crystal; symmetry; case; method; remark; result
w-Al0.83Sc0.17N:La with La at 16.7% of cation sites; -; fully relaxed, one Al32Sc8La8N48 SQS, uniform switching through the layered hexagonal (P6_3/mmc) structure; HSE06 on r²SCAN+rVV10 geometries; not checked against measurements; polarization reversal barrier 211.2 meV per formula unit
TiSi; Pnma; H migration by the interstitial mechanism, no tunneling, in the fastest direction, along [010], under 1 bar of H2, as if the solution stayed dilute and no compound formed; RPBE + harmonic transition-state theory on rescaled r²SCAN geometries and vibrations; not checked against measurements; "log10 P (permeability in atoms/m/s, T = 100 °C) 5.5; log10 P (permeability in atoms/m/s, T = 400 °C) 11.6; log10 P (permeability in atoms/m/s, T = 800 °C) 14.4"
clean monoclinic WO3(001); -; ordered monolayer of the phosphonic acid C12H24F3O3P (R-PO(OH)2 → RPO3H* + H*, R = 12,12,12-trifluorododecyl, H* on a surface anion), 1.84 molecules/nm², 1 per cell; rev-vdW-DF2; protons moved, so the layer isn't quite the equation's product; "number of tail bonds in the gauche conformation 0 per cell; average number of bonds to the surface 1 per molecule; bond length between the molecule's anchoring O atom and the substrate W 2.12 Å"
2×1-reconstructed Si0.5Ge0.5(100) surface, one Cl per dimer atom; -; "etch step (*Ge)GeCl3 + Cl(g) → *Ge• + GeCl4(g) (Cl• breaking the last Ge-Ge back bond; once the site has reacted with 2 Cl2), starting site geometry: one Ge bound to Cl (2.17 Å), Cl (2.17 Å), Cl (2.18 Å) and Ge (2.57 Å), cell area: 1.22 nm²"; HSE06-D3(BJ)//r²SCAN+rVV10 with a CCSD(T) cluster correction; "this method missed its lab check on barriers; a lower path may exist; includes the strain of a crowded layer; one random arrangement of the alloy; semilocal DFT tends to lower or remove radicals' barriers"; "activation energy from the adsorbed state 0.61 eV; maximum energy climb along the path through desorption, from any state to a later one 0.61 eV"